DFT results

Calculations on trigonal In2S3 (#164) with r2SCAN yield a splitting between the top two valence bands at the VBM of 0.64 eV, a minimum energy separation to the next conduction band for states near the CBM of 0.71 eV, a minimum splitting between the top two valence bands near the VBM of 0.06 eV and a ⟨m_h*⟩ parallel to the layers (r²SCAN) of 1.73 m_e.